Computed values

EAM (force field) run on CoNiCu2 in Pmm2, uniaxial [001] strain of +1% finished: energy relative to the unstrained structure = 0.643 meV per atom, σ_uniaxial (tensile > 0) = 1.770 GPa
PET-OMAD-S (machine-learned potential) run on YSc2InN4 in Pmm2, (001) plane strained biaxially by -2% finished: energy relative to the unstrained structure = 12.27 meV per atom, mean biaxial stress (tension positive) = -8.215 GPa